Computed values

[DFT (PBEsol)] ordered Rb0.5Li0.5Ge (Imm2, #44) (remark: doubtful): directional harmonic mean hole mass ⟨1/m_h*⟩⁻¹ = 1.355 mₑ
[DFT (PBE)] layered perovskite potassium tetrafluoronickelate: magnetic moment per atom = 0.00 μB/atom
[PBE+D3(BJ)] WO2 (tungsten(IV) oxide) (P63/mmc, #194): calculated E_g (direct) = 1.532 eV
[DFT (LDA)] Ta2NbN3 (P-62m): average DOS within approximately ±0.4 eV of the Fermi level = 0.086 states/eV per atom
[DFT (LDA)] InGa3Al2As6 (P3m1): calculated band gap = 0.22 eV
[CHGNet 0.3.0 (machine-learned potential)] ordered In0.75Ga0.25N (P3m1, #156), (10-10) in-plane biaxial strain of +1.2%: atomic volume = 15.1 Å³ per atom
[DFT (PBEsol)] paraelectric lithium metatantalate, +2% uniaxial deformation along [0001]: total energy per atom referenced to zero strain = 2.916 meV per atom, axial stress under uniaxial loading (tensile positive) = 4.445 GPa
[TPSS] MnFePd3Ni3 (P-4m2): average DOS within approximately ±0.2 eV of the Fermi level = 0.652 states/eV per atom, spin polarization near the Fermi level = -45.16 %, maximum site-projected spin moment = 3.601 μB
[DFT (PBE)] TiC2 (titanium dicarbide) (P6/mmm, #191): average DOS within approximately ±0.2 eV of the Fermi level = 0.344 states/eV per atom, ⟨v_F⟩ = 4.689 10⁵ m/s, direction-averaged ρλ = 9.482 10⁻¹⁶ Ω m², in-plane ρλ product = 8.312 10⁻¹⁶ Ω m², ρλ along the c-axis = 13.20 10⁻¹⁶ Ω m²
[DFT (PBE)] Cu2GaInO4 (P-3m1, #164): atomic volume = 12.9 Å³ per atom
[PBE+D3(BJ)] NbSSe3W (P3m1, #156): average DOS within approximately ±0.2 eV of the Fermi level = 0.455 states/eV per atom
[HSE06@PBE] ZrGe2SiO8 (C2/m): calculated E_g (direct) = 4.137 eV